Calculated properties

According to HISS, a C dangling bond back-bonded to three Si atoms near the interface of SiO<sub>2</sub> on the polar faces of 4H-SiC (model 2) (1.0 Å into the 4H-SiC from interface 2, the C face, (000-1), of 4H-SiC against SiO2) (remark: one site in one model; the same calculation in HSE06 failed its lab check) has an effective correlation energy U (negative for negative-U behavior), charge state 0 of 2.23 eV. At the HSE06-D3(BJ)//r2SCAN+rVV10 level, the reaction SiH3(NSi2H6) → SiH3* + NSi2H6* (opening one of the surface's Si-Si bonds) on Si(100)-(2×1):H with one H per dimer atom (1.18 nm² cell) (remark: r2SCAN+rVV10 missed its lab check on barriers) shows an activation barrier from the adsorbed state of 1.74 eV and a transition-state energy referenced to the reactants at infinite separation of 1.10 eV. According to harmonic transition-state theory on optB88-vdW//rev-vdW-DF2, the reaction cyclo[C(CH(CH2)2)CCHC(CH3)(O)CCH]* → cyclo[C(CH(CH)(CH2))CCHC(CH3)(O)CCH]* + H* on Ru(10-15) (remark: the same calculation in rev-vdW-DF2 missed its lab check on barriers) has a log10(k<sub>f</sub>/s⁻¹) at 200 °C of 8.6, a log10(k<sub>f</sub>/s⁻¹) at 300 °C of 9.3, a log10(k<sub>f</sub>/s⁻¹) at 400 °C of 9.9 and a lg(k<sub>rev</sub>/s⁻¹) at 300 °C, site-normalised, unit coverages of 5.4. At the HSE06 level, interstitial H in amorphous In-Ga-Zn oxide (In:Ga:Zn = 2:3:1) (174-atom sample no. 3) (remark: a learned potential made the glass; the activation energy is too high, to judge by measurements) shows a long-range migration enthalpy E<sub>m</sub> from the ground-state site, q = +1 of 1.31 eV. According to rev-vdW-DF2, in-plane P_S + V_S pair in a suspended 2H-WS<sub>2</sub> monolayer (remark: a lower bound, as the guest's own compounds aren't counted; not checked against measurements) has a ΔH<sub>f</sub> of the neutral defect, W-rich, P referenced to black P of 2.41 eV and a ΔH<sub>f</sub> of the neutral defect, S-rich, P referenced to black P of 4.90 eV. At the HSE06-D3(BJ)//r2SCAN+rVV10 level, tricarbonyl(trimethylenemethane)ruthenium adsorbed on a full inhibitor layer of acetic acid (bound by AcOH + OH* → C2H3O2* + H2O; 3.4 per nm²), less one molecule per cell, on a-WO<sub>3</sub> surface (4.1 OH nm⁻²) representing the native oxide of tungsten (1.46 nm² cell) (remark: not checked against measurements; one patch of a glass that a learned potential made) shows an energy of molecular adsorption, with negative values meaning bound of -0.90 eV. According to r²SCAN, Ti<sub>Hf</sub> in monoclinic HfO<sub>2</sub> (charge 0, atom: O with 3 Hf at 2.12 to 2.20 Å and 1 Ti at 2.31 Å, 2.3 Å from the defect) has an O Bader charge q (ground state) of -1.33 e and an O Bader charge variation ΔQ with respect to the perfect lattice of 0.02 e. According to HSE06 (partly with r2SCAN force constants) + T-matrix and Boltzmann transport, H on O's site in MgO (Fm-3m) (charge +1, no free-carrier scattering) (remark: the same calculation in r2SCAN missed its lab check on dopants that give free carriers; the defect's scattering is probably a little low) has a lattice thermal conductivity κ<sub>L</sub> (300 K, 1e17 defects/cm³) of 54.9 W/mK, a κ<sub>ph</sub> (T = 300 K, n<sub>def</sub> = 1 × 10¹⁸ cm⁻³) of 54.8 W/mK, a lattice thermal conductivity κ<sub>l</sub> (300 K, 1e19 defects/cm³) of 54.2 W/mK, a lattice thermal conductivity (LTC) with 1 × 10^20 defects/cm^3 at T = 300 K of 49.5 W/mK and a lattice thermal conductivity κ<sub>L</sub> (300 K, 1e21 defects/cm³) of 32.4 W/mK. At the scalar-relativistic Hartree-Fock level, a pair of neutral Co and Tl atoms in vacuum (lowest electronic state found, spin-unrestricted) (remark: unlike r2SCAN's) shows an excess of α over β electrons at an interatomic distance of 1 Å of 4, an excess of α over β electrons at an interatomic distance of 1.1 Å of 4, an excess of α over β electrons at an interatomic distance of 1.2 Å of 4, an excess of α over β electrons at an interatomic distance of 1.3 Å of 4, an excess of α over β electrons at an interatomic distance of 1.4 Å of 4 and an excess of α over β electrons at an interatomic distance of 1.5 Å of 4. At the rev-vdW-DF2 level, an ordered monolayer of the phosphonic acid C10H6F17O3P (R-PO(OH)2 → RPO3H* + ½ H2, R = 1H,1H,2H,2H-perfluorodecyl) on bare W(110) surface (remark: not checked against measurements; a small difference, which magnifies errors) shows a differential reaction energy per molecule from 2.36 to 2.83 molecules/nm² (negative = favorable) of -2.4 eV and a differential reaction energy per molecule from 2.83 to 3.54 molecules/nm² (negative = favorable) of -4.0 eV. According to rev-vdW-DF2, CH<sub>3</sub>C(CH)C(CH<sub>2</sub>)CH<sub>2</sub> adsorbate on RuAl(100), Al-terminated (remark: this method missed its lab check) has a ΔE<sub>form</sub> (ref. CH<sub>4</sub>(g) and H<sub>2</sub>(g)) of 5.07 eV. At the scalar-relativistic PBE0 level, a pair of neutral Li and Ru atoms in vacuum (lowest electronic state found, head-on collision, by centre-of-mass energy) (remark: not checked against measurements) shows an internuclear separation at closest approach for E = 1000 eV of 0.3198 Å and an internuclear separation at closest approach for E = 3000 eV of 0.1861 Å. According to r2SCAN+rVV10, TaCl5 adsorbed on β-Si3N4(0001) with 6.0 NH2 and 6.0 NH per nm² (coverage 0.67 per nm², intact) (remark: a bond of the surface opens) has a shortest bond from adsorbate Ta to surface N of 2.01 Å, a shortest donor-H-to-acceptor distance in N-H···Cl hydrogen bonds from the surface of 2.14 Å and a largest change in d(Ta–Cl) from the free to the adsorbed molecule of 0.130 Å. According to RPBE//rev-vdW-DF2, the reaction Al(acac)(CH3)2* → Al(acac)(CH3)* + CH3* on Mo(111) (acac: acetylacetonate) (remark: this method puts whole depositions too far uphill) has an energy of reaction with all species adsorbed separately of -0.51 eV. At the HSE06 level, Cr<sub>Ga</sub> in ordered Ga<sub>0.125</sub>Al<sub>0.875</sub>N (Cm, no. 8) (an ordered alloy) (remark: a charge may not be stable; this method missed its lab check) shows a q<sub>max</sub> (stable charge states) of 2 e and a lowest stable defect charge state of -2 e. According to r2SCAN+rVV10//rev-vdW-DF2, SiBrI<sub>2</sub>* dissociation to SiI<sub>2</sub>* + Br* over the hexagonal MoSi<sub>2</sub>(10-11) surface with Si termination (remark: the same calculation in rev-vdW-DF2 missed its lab check; the surface itself rearranges) has a transition-state energy relative to the adsorbed reactant of 0.38 eV.